Simulation summary

Q: What does HSE06 give for W vacancy in WMoSe4 in P-6m2 (remark: further charges may be stable)?
A: The transition level above valence band (0/-1) is 0.59 eV, the transition level below conduction band (0/-1) is 0.83 eV, the transition level above valence band (-1/-2) is 1.22 eV and the transition level below conduction band (-1/-2) is 0.20 eV.

Q: What does r2SCAN give for a neutral vacant sulfur site (VS) in B1 MgS (μ_S at the S-rich limit)?
A: The unrelaxed formation energy is 4.87 eV and the change of net moment is 0.0 μB.

Q: What does r2SCAN give for a (001)-oriented surface of high-pressure clinoenstatite (MgSiO3) in C2/c, No. 15 (O-terminated, with 2 O beneath)?
A: The outer atoms move out from slab middle (O) is -0.19 Å.

Q: What does RPA+ on HSE06's orbitals give for Al_{i} migration in ZnTe (q=+1) (remark: this method missed its lab check)?
A: The migration barrier (in all three dimensions) is 0.98 eV.

Q: What does HSE06 give for the (201) surface of Ag3VSe2S2 in Cmm2 (ending in 3 Ag over Se, from the bulk band edges)?
A: The ionization energy is 6.51 eV.

Task: estimate the HSE06 result for a substitutional lanthanum impurity at the calcium site (LaCa) in calcium-ferrite-type CaCo2O4 (remark: further charges may be stable).
Answer: transition level above valence band (+1/0) 2.33 eV and transition level below conduction band (+1/0) 1.23 eV

Q: What does r2SCAN give for a sulfur–oxygen defect pair (S_{O}–O_{i}) in alpha-quartz SiO2 in P3221, No. 154 (remark: S_O–O_i(+2) has rearranged away from the named sites; the host may rearrange around S_O–O_i(+2))?
A: The binding energy (positive if they attract) (S_O(+1) + O_i(+1) → S_O–O_i(+2)) is 3.16 eV.

Q: What does DD-RSH-CAM give for a substitutional lithium impurity at the zinc site (LiZn) in chalcopyrite ZnSnSb2?
A: The transition level above valence band (0/-1) is 0.02 eV and the transition level below conduction band (0/-1) is 0.63 eV.